Simulation summary

crystal  symmetry  functional  enthalpy of formation [eV per atom]
lithium lanthanum gold oxide LiLa₂AuO₆  P2₁/c  r2SCAN  -2.3
iron molybdenum oxide Fe₂MoO₆  I4/mmm  PBE  -1.6
CsRuCu3As2  Pnma  r²SCAN+rVV10  -0.2
barium iron hydride BaFeH₈  P4/nmm  r2SCAN  -0.2